Computed values

When the (0001) facet of bismuth telluride (BiTe$_{2}$) (P-3m1) is calculated with r²SCAN, the surface formation energy is 0.14 J/m².

We ran r²SCAN on the (30-31) facet of intermetallic YCo$_{5}$ (P6/mmm) and found that its surface formation energy is 2.04 J/m².

We ran GGA-PBEsol on the (10-10) surface of ScNbN2 (P63/mmc) and found that its surface formation energy is 2.50 J/m².

We ran r²SCAN on the (103) facet of neodymium cobalt oxide (Nd$_{2}$CoO$_{4}$) (I4/mmm) and found that its surface formation energy is 0.96 J/m².

When the (312) facet of tungsten boride (W$_{2}$B) (I4/mcm) is calculated with r²SCAN, the surface formation energy is 3.50 J/m².

When the (010) surface of V2O4(SeO3) (P212121) is calculated with r²SCAN, the surface formation energy is 0.20 J/m².

We ran r²SCAN on the (10-1) facet of Cl1 La4 P1 S10 Sc4 (P1) and found that its surface formation energy is 0.66 J/m².

We ran r²SCAN on the (0001) facet of B3 N1 Na1 (P-3m1) and found that its surface formation energy is 0.39 J/m².

When the (20-21) facet of magnesium titanium oxide (MgTiO$_{2}$) (P6$_{3}$/mmc) is calculated with r²SCAN (remark: may be polar), the surface formation energy is 1.74 J/m².

We ran r²SCAN on the (100) facet of yttrium silver bromide (YAgBr$_{4}$) (Cmmm) and found that its surface formation energy is 0.06 J/m².

We ran r2SCAN+rVV10 on the (021) surface of Ge2Te2Se (Cmc21) and found that its surface formation energy is 0.33 J/m².

We ran r2SCAN+rVV10 on the (0001) surface of YAuS2 (R-3m) and found that its surface formation energy is 0.61 J/m².

When the (110) facet of lanthanum platinum oxide (La$_{4}$Pt$_{6}$O$_{19}$) (Pn-3) is calculated with r²SCAN, the surface formation energy is 1.26 J/m².

We ran r²SCAN on the (011) surface of Nb6CoGa3 (Amm2) and found that its surface formation energy is 2.10 J/m².

We ran r2SCAN+rVV10 on the (11-20) facet of intermetallic Pd$_{3}$Cu$_{2}$Au$_{4}$Sn (R-3m) and found that its surface formation energy is 1.46 J/m².

When the (31-2) surface of BaBi2O4 (C2/c) is calculated with r2SCAN+U, the surface formation energy is 0.25 J/m².

We ran GGA-PBEsol on the (111) facet of rhenium iron boride (ReFeB$_{4}$) (Pmma) and found that its surface formation energy is 3.37 J/m².

We ran r²SCAN on the (113) facet of intermetallic Ir$_{4}$Sn$_{5}$ (P-4c2) (remark: perhaps lowered by a distortion) and found that its surface formation energy is 1.39 J/m².

We ran r²SCAN on the (11-9) facet of mercury cadmium zinc sulfide (Hg$_{2}$CdZnS$_{4}$) (Cm) and found that its surface formation energy is 0.35 J/m².

We ran r2SCAN+U+rVV10 on the (100) surface of CuPd(HCO3)(NO3)3 (P21) and found that its surface formation energy is 0.16 J/m².

We ran r2SCAN+rVV10 on the (013) facet of O3 P2 (P-1) and found that its surface formation energy is 0.82 J/m².

We ran r²SCAN on the (110) facet of intermetallic Co$_{2}$TaGa (Fm-3m) and found that its surface formation energy is 2.59 J/m².

When the (010) facet of cesium strontium calcium bromide (Cs$_{2}$SrCaBr$_{6}$) (P2$_{1}$/c) is calculated with r²SCAN, the surface formation energy is 0.24 J/m².

We ran r²SCAN on the (021) facet of strontium platinum oxide (SrPt$_{3}$O$_{6}$) (Cmmm) and found that its surface formation energy is 0.94 J/m².